At the DFT-r2SCAN level, TiSn2S5Se (P3m1) (on the lattice of HfSn2S5Se) shows an average electron effective mass of 0.54 m_e. At the DFT-PBE level, Ta2O5 (#65) (remark: doubtful) shows an average electron effective mass of 0.42 m_e. At the optB86b-vdW level, WMo3S8 (#44) (remark: doubtful) shows an average electron effective mass of 0.57 m_e. According to DFT-PBEsol, Hf2Zr3O10 (#166) has an average electron effective mass of 0.85 m_e. According to DFT (LDA), Y6InGaN8 (#12) (+1.6% uniaxial strain along [010], other dimensions held) has an average electron effective mass of 0.32 m_e. At the DFT-PBE level, SnGeTiSiO8 (Imm2) shows an average electron effective mass of 1.35 m_e. According to DFT-PBE, HfWO5 (#107) (on the lattice of TiWO5) has an average electron effective mass of 0.43 m_e. According to DFT (LDA), ScIn2AlO6 (#8) (+2% biaxial strain in the (010) plane, other dimensions held) has an average electron effective mass of 0.31 m_e. At the rSCAN level, Cu2InGaO4 (#164) shows an average electron effective mass of 0.46 m_e. At the DFT-r2SCAN level, SnGeSi2O8 (#44) (+1.5% uniaxial strain along [010], other dimensions held) shows an average electron effective mass of 0.32 m_e. At the GFN1-xTB (tight binding) level, SnSi7C8 (#160) (+2% uniaxial strain along [11-20], other dimensions held) (remark: doubtful) shows an average electron effective mass of 0.68 m_e. According to DFT-PBEsol, Na2PdC2 (#164) (-2% biaxial strain in the (0001) plane) has an average electron effective mass of 0.20 m_e. At the DFT-PBE level, GaAlO3 (#8) shows an average electron effective mass of 0.31 m_e. According to DFT-PBEsol, BaNa2S2 (P-3m1) has an average electron effective mass of 0.29 m_e. At the WC level, anti-Ruddlesden-Popper Sr4Sb2O (#139) shows an average electron effective mass of 0.22 m_e. According to DFT-PBE, Y2GeSiO7 (#8) has an average electron effective mass of 0.48 m_e.